{"formula": "low-cristobalite SiO2(101) carrying 4.9 single (Q³) SiOH groups per 100 Å²", "case": "reaction O-H* + O-AlMe2* → (O)2AlMe* + CH4 (later ligand exchange; following O-H* + AlMe3 → O-AlMe2* + CH4; the grafted Al is bonded to one O and one OH of the surface), simulation cell of area 1.63 nm²", "xc": "r2SCAN+rVV10", "zero-point correction to the activation barrier [eV]": -0.12, "zero-point correction to the reaction energy to the separated products [eV]": -0.05}
{"formula": "clean InP (111)A substrate with the (2×2) surface structure", "case": "reaction CBr4(g) → CBr3* + Br* (dissociative adsorption; CBr3 goes to the P atom and Br to the In atom) at two bonded surface atoms (bare In and bare P), surface supercell of 1.80 nm²", "xc": "r2SCAN+rVV10", "ZPE shift of the forward reaction barrier, from the adsorbed state [eV]": -0.03, "zero-point correction to E_TS, with the separated reactants as the zero of energy [eV]": -0.02, "ΔE_ZPE of adsorption, prior to reaction [eV]": 0.01, "zero-point correction to ΔE_rxn, from the separated reactants to the product [eV]": 0.00}